Calculated properties

transition-state theory on optB88-vdW//r2SCAN+rVV10 predicts that RuO4 adsorbed on a full inhibitor layer of acetylacetone (enol) (bound by Hacac + NH2* → C5H7O2* + NH3; 3.4 per nm²) on NH2/NH-terminated amorphous Si3N4 (4.3 NH2/nm², 4.3 NH/nm²) (1.16 nm² surface unit cell) (remark: not checked against measurements; one patch of a glass that a learned potential made; the slab has a lower form; with estimated vibrations) has an Arrhenius activation energy Ea,des for desorption of the intact molecule, T = 250 °C of 0.45 eV, a base-10 logarithm of the rate constant for desorption of the intact molecule in s⁻¹ at 150 °C of 10.1, a base-10 logarithm of the rate constant for desorption of the intact molecule in s⁻¹ at 250 °C of 11.1 and a base-10 logarithm of the rate constant for desorption of the intact molecule in s⁻¹ at 350 °C of 11.8.
transition-state theory on HSE06-D3(BJ)//r2SCAN+rVV10 predicts that MoCl5 adsorbed on a full inhibitor layer of butyl(dimethylamino)dimethylsilane (bound by SiMe2(nBu)(NMe2) + H* → SiC6H15* + C2H7N; 2.7 per nm²), less one molecule per cell, on amorphous Al2O3 with 7.2 OH per nm² (1.11 nm² cell) (remark: not checked against measurements; one patch of a glass that a learned potential made; the reference layer relaxed to a lower form; the slab has a lower form; with estimated vibrations) has an Arrhenius activation energy Ea,des for desorption of the intact molecule, T = 400 °C of 1.31 eV, a base-10 logarithm of the rate constant for desorption of the intact molecule in s⁻¹ at 250 °C of 5.9, a base-10 logarithm of the rate constant for desorption of the intact molecule in s⁻¹ at 400 °C of 8.7 and a base-10 logarithm of the rate constant for desorption of the intact molecule in s⁻¹ at 550 °C of 10.5.
transition-state theory on rev-vdW-DF2//r2SCAN+rVV10 gives bis(ethylcyclopentadienyl)ruthenium adsorbed on a full inhibitor layer of aniline (bound by aniline → C6H6N* + ½ H2; 4.5 per nm²), less one molecule per cell, on clean (100) surface of TiN (1.78 nm² surface unit cell) (remark: not checked against measurements; its electronic state is in doubt; with estimated vibrations) an Arrhenius activation energy Ea,des for desorption of the intact molecule, T = 250 °C of 0.63 eV, a base-10 logarithm of the rate constant for desorption of the intact molecule in s⁻¹ at 150 °C of 10.7 and a base-10 logarithm of the rate constant for desorption of the intact molecule in s⁻¹ at 250 °C of 12.2.
transition-state theory on optB88-vdW//r2SCAN+rVV10 gives (diisopropylamino)silane adsorbed on a full inhibitor layer of aniline (bound by aniline → C6H6N* + ½ H2; 2.6 per nm²) on Mo(110) (clean surface) (1.54 nm² surface unit cell) (remark: not checked against measurements; with estimated vibrations) an Arrhenius activation energy Ea,des for desorption of the intact molecule, T = 250 °C of 0.61 eV, a base-10 logarithm of the rate constant for desorption of the intact molecule in s⁻¹ at 150 °C of 10.3, a base-10 logarithm of the rate constant for desorption of the intact molecule in s⁻¹ at 250 °C of 11.8 and a base-10 logarithm of the rate constant for desorption of the intact molecule in s⁻¹ at 350 °C of 12.7.